Calculated properties

tetragonal Zr2La2O5S2 (001) (space group I4/mmm) was studied in r2SCAN meta-GGA, where its ionisation energy equals 6.5 eV.

β-NaFeO2-type magnesium tin nitride (001) was studied in r²SCAN+rVV10 (remark: may be polar), where its surface energy equals 2.4 J/m2.